## a-GaZnO (Ga:Zn = 1:1), O atom (bonded to 2 Ga and 1 Zn; 3.28 Å from the defect) (the higher in coupling of 2 such) at an O vacancy (charge +2; the missing O was bonded to 2 Ga and 1 Zn; nearest metals Ga at 2.0 Å, Ga at 2.4 Å, Zn at 2.7 Å, Ga at 3.5 Å and Ga at 3.7 Å)
HSE06 on r2SCAN geometries results
remark: such values missed their lab check; a learned potential made the glass
quadrupole coupling C_Q of ¹⁷O: 5.35 MHz

## a-InGaO (In:Ga = 2:1), O atom (bonded to 3 In at 2.05 to 2.10 Å), defect-free, quenched sample 6
r2SCAN with semicore states results
remark: such values missed their lab check; a learned potential made the glass
quadrupole coupling C_Q of ¹⁷O: 4.30 MHz

## amorphous Ga2O3, O atom (bonded to 3 Ga; 3.99 Å from the defect) at an O vacancy holding one H (charge +1; as H on metal; the missing O was bonded to 3 Ga; nearest metals Ga at 1.7 Å, Ga at 1.9 Å, Ga at 2.3 Å, Ga at 3.0 Å and Ga at 3.7 Å)
HSE06 on r2SCAN geometries results
remark: such values missed their lab check; a learned potential made the glass
quadrupole coupling C_Q of ¹⁷O: 4.32 MHz

## a-GaZnO (Ga:Zn = 2:1), O atom (bonded to 1 Ga and 3 Zn at 1.83 to 2.04 Å), defect-free, quenched sample 6
r2SCAN with semicore states results
remark: such values missed their lab check; a learned potential made the glass
quadrupole coupling C_Q of ¹⁷O: -2.58 MHz

## a-InZnO (In:Zn = 5:1), O atom (bonded to 3 In and 1 Zn at 1.98 to 2.39 Å), defect-free, quenched sample 3
r2SCAN with semicore states results
remark: such values missed their lab check; a learned potential made the glass
quadrupole coupling C_Q of ¹⁷O: 1.64 MHz

## a-InGaO (In:Ga = 1:5), O atom (bonded to 2 In and 2 Ga; 3.27 Å from the defect) at an O vacancy holding one H (charge -1; as H on metal; the missing O was bonded to 3 Ga; nearest metals Ga at 1.7 Å, Ga at 1.8 Å, Ga at 2.2 Å, In at 3.2 Å and Ga at 3.4 Å)
LAK on r2SCAN geometries results
remark: such values missed their lab check; a learned potential made the glass; metals trap two of the electrons, and in HSE06 such forms are almost never as stable as charge +1
quadrupole coupling C_Q of ¹⁷O: 1.00 MHz

## non-crystalline In–Ga–Zn oxide with [In]:[Ga]:[Zn] = 2:3:1, O atom (bonded to 2 In, 1 Ga and 1 Zn; to 1 In, 1 Ga and 1 Zn without the defect; 3.20 Å from the defect) at an O vacancy (charge 0; the missing O was bonded to 1 In, 1 Ga and 2 Zn; nearest metals Ga at 1.3 Å, Zn at 1.8 Å, Zn at 1.9 Å, In at 2.4 Å and In at 3.3 Å)
LAK on r2SCAN geometries results
remark: such values missed their lab check; a learned potential made the glass
quadrupole coupling C_Q of ¹⁷O: 3.29 MHz

## amorphous In-Ga-Zn oxide (In:Ga:Zn = 3:1:2), O atom (bonded to 2 In, 1 Ga and 1 Zn; 3.34 Å from the defect) at an O vacancy (charge 0; the missing O was bonded to 4 In; nearest metals In at 2.0 Å, In at 2.1 Å, In at 2.2 Å, In at 2.6 Å and Ga at 3.5 Å)
r2SCAN meta-GGA results
remark: such values missed their lab check; a learned potential made the glass; includes a lasting rearrangement of the glass
quadrupole coupling C_Q of ¹⁷O: -2.60 MHz
field-gradient asymmetry η: 0.68

## non-crystalline In2O3, O atom (bonded to 3 In; 3.05 Å from the defect) at an O vacancy (charge +2; the missing O was bonded to 4 In; nearest metals In at 2.1 Å, In at 2.1 Å, In at 2.6 Å, In at 3.0 Å and In at 3.5 Å)
LAK on r2SCAN geometries results
remark: such values missed their lab check; a learned potential made the glass
quadrupole coupling C_Q of ¹⁷O: 5.40 MHz

## non-crystalline InGaZnO4, O atom (bonded to 2 Ga and 1 Zn; 3.53 Å from the defect) at an O vacancy (charge +2; the missing O was bonded to 1 In and 2 Zn; nearest metals Zn at 2.0 Å, In at 2.2 Å, Zn at 2.4 Å, Ga at 2.7 Å and Ga at 2.7 Å)
HSE06 on r2SCAN geometries results
remark: such values missed their lab check; a learned potential made the glass
quadrupole coupling C_Q of ¹⁷O: 6.66 MHz

## a-InGaO (In:Ga = 3:1), O atom (bonded to 4 In; 3.71 Å from the defect) at an O vacancy with one H 2.3 Å away (charge -1; as H on metal; the missing O was bonded to 3 In; the metals nearest to the vacant site are In at 1.3 Å, In at 2.0 Å, In at 2.5 Å, In at 3.7 Å and In at 3.8 Å)
LAK on r2SCAN geometries results
remark: such values missed their lab check; a learned potential made the glass; the structure isn't a minimum in HSE06; it may ionize in a larger cell; metals trap two of the electrons, and in HSE06 such forms are almost never as stable as charge +1
quadrupole coupling C_Q of ¹⁷O: 2.96 MHz

## a-GaZnO (Ga:Zn = 1:2), O atom (bonded to 1 Ga and 3 Zn; 3.52 Å from the defect) at an O vacancy (charge +2; the missing O was bonded to 1 Ga and 2 Zn; nearest metals Zn at 1.8 Å, Ga at 1.9 Å, Zn at 2.2 Å, Ga at 3.1 Å and Zn at 3.4 Å)
HSE06 on r2SCAN geometries results
remark: such values missed their lab check; a learned potential made the glass; includes a lasting rearrangement of the glass
quadrupole coupling C_Q of ¹⁷O: 3.53 MHz